DFT results

tetragonal HgZnSiS4 in I-4, No. 82
functional: DFT (PBEsol)
volume: 21 Å³ per atom

L10 PdPt, 1:1 superlattice
functional: MS2
volume: 15 Å³ per atom

GeBrI, sheet, two layers, turned 180°, I over Br
functional: HSE06 hybrid DFT
remark: doubtful
electron affinity: 4.2 eV

trigonal Sn2S3Se in P3m1, No. 156
functional: PBE+D3(BJ)
volume: 23 Å³ per atom

ScGaO3 in P63/mmc
functional: DFT-LDA
formation energy: -3.1 eV per atom

SnSe2, sheet, two layers, parallel, Se over Sn
functional: PBE+D3
ionization potential: 5.8 eV

SnPbGe2P2As2 in Cm, 2 + 2 superlattice
functional: r2SCAN+SOC
density of states within about 0.4 eV of the Fermi level: 0.291 states/eV per atom

MoSTe in R3m
functional: r2SCAN+rVV10
bulk modulus: 51 GPa

SnBiSbTe4, sheet, two layers, turned 180°, Te over a deeper Te
functional: DFT (PBEsol)
computed band gap: 0.5 eV

orthorhombic YHfC4 (yttrium hafnium carbide) in Pmmm, No. 47
functional: DFT (PBE)
computed band gap: 0.0 eV

monoclinic K4BrClI2 in Cm, No. 8, 1:1 superlattice
functional: DFT-LDA
mean distance from Cl to its 6 nearest neighbours: 3.123 Å
mean distance from Br to its 6 nearest neighbours: 3.222 Å

orthorhombic Zr-Ta-Mo compound ZrTaMo in Cmmm, No. 65, 1:1 superlattice
functional: SevenNet-0 (machine-learned potential)
formation energy: 0.0 eV per atom

Ca2TeSe in P4/nmm, 4 + 4 superlattice
functional: DFT (PBE)
remark: doubtful
mean electron effective mass: 0.33 electron masses

monoclinic InGaAl2N4 (indium gallium aluminum nitride) in Pm, No. 6, 1:1 superlattice
functional: HSE06@PBE
computed band gap: 2.7 eV

tetragonal MgZnCd2Te4 (magnesium zinc cadmium telluride) in P-4m2, No. 115, 1:1 superlattice
functional: PET-MAD-S 1.6 (machine-learned potential)
bulk modulus: 39 GPa

germanium carbide, 2D sheet, two stacked monolayers, same orientation, carbon over hollow sites
functional: LDA (VWN)
computed band gap: 1.6 eV